Calculated properties

Within PBE, a neutral Os-on-As antisite in LaOs4As12 [Im-3] (34-atom cell, from the pure elements) is found to have a ΔE_f of 2.4 eV.
Neutral antisite Nb on the Ta sublattice in NbTaLi2O6 [R3] (40-atom cell, from the pure elements) was studied in PBEsol (remark: doubtful: it includes the strain energy of another functional's geometry), where its ΔE_f equals 0.8 eV.
In3Al2P5 [I-4m2] was studied in PBEsol, where its formation energy equals -0.3 eV per atom.
A sheet of SnPb3S2Se2 was studied in HSE06 (remark: doubtful), where its EA equals 2.6 eV.
Within PBE, Hf2Ge3SiN8 [Pm] is found to have a Hf–neighbour distance averaged over the 4 closest atoms of 2.021 angstrom.
The (0001) surface plane of α-quartz germanium oxide [P3121] (5.7 Å film) was studied in PBEsol, where its surface formation energy equals 1.7 J/m2.
The (111) surface plane of Cu2Ni [Fm-3m] (9.3 Å film) was studied in PBE (remark: doubtful: it includes the strain energy of another functional's geometry), where its surface formation energy equals 1.1 J/m2.
Within PBE, neutral antisite Na on the Ce sublattice in CeBaNaAsO6 [F-43m] (40-atom cell) (remark: doubtful: the moment doesn't fit the electron count, so bands are partly filled on this k-mesh) is found to have a net μ_spin per cell of 2.336 μB and a largest single-site spin moment (m_max) of 0.144 μB.